Calculated properties

low-density amorphous structure of InGaZnO4 at 5.53 grams per cubic centimetre, O atom (bonded to 2 In and 1 Ga; to 2 In and 2 Ga without the defect; 3.04 Å from the defect) at interstitial H (charge -1; as H on metal; nearest metals In at 1.9 Å, In at 2.3 Å, Ga at 3.2 Å, In at 3.2 Å and In at 3.3 Å) by LAK on r2SCAN geometries (remark: such values missed their lab check; a learned potential made the glass; usually not the lowest form at this charge) → quadrupole coupling C_Q of ¹⁷O 3.95 MHz